Calculated properties

Within HSE06, PdAuO<sub>2</sub> (C2/m) is found to have a theoretical direct band gap of 0.95 eV, a theoretical band-gap energy (incl. SOC) of 0.46 eV and a theoretical SOC-corrected minimum direct gap of 0.86 eV.

Within r²SCAN, PdAu<sub>2</sub>Zn<sub>3</sub> (P4/mmm) is found to have a second-order elastic constant C<sub>11</sub> of 154 GPa, a second-order elastic constant C<sub>12</sub> of 138 GPa, a second-order elastic constant C<sub>13</sub> of 136 GPa, a second-order elastic constant C<sub>33</sub> of 148 GPa, a second-order elastic constant C<sub>44</sub> of 54.8 GPa and a second-order elastic constant C<sub>66</sub> of 58.9 GPa.

Within r²SCAN, Pt<sub>5</sub>AuZn<sub>4</sub> (P4/mmm) is found to have a second-order elastic constant C<sub>11</sub> of 304 GPa, a second-order elastic constant C<sub>12</sub> of 122 GPa, a second-order elastic constant C<sub>13</sub> of 179 GPa, a second-order elastic constant C<sub>33</sub> of 225 GPa, a second-order elastic constant C<sub>44</sub> of 76.3 GPa and a second-order elastic constant C<sub>66</sub> of 54.3 GPa.

Mn3Ti3Sb2O16 (P1) was studied in r²SCAN+U, where its B/G ratio equals 2.12, its longitudinal wave velocity equals 6.67 km s⁻¹, its transverse wave speed c<sub>T</sub> equals 3.59 km s⁻¹, its average elastic wave velocity v<sub>m</sub> equals 4.01 km s⁻¹, its Debye temperature θ<sub>D</sub> equals 525 K and its κ<sub>min</sub> equals 1.5 W/m·K.